First-principles data

Task: estimate the PET-OMat-S (machine-learned potential) result for Mo2V (space group P-3m1, no. 164).
Answer: elastic Debye temperature 413.2 K

Task: estimate the OFR2 result for BiAu6Ag2Sb (space group C2, no. 5) (remark: doubtful: it includes the strain energy of another functional's geometry).
Answer: energy of formation 0.0 eV/atom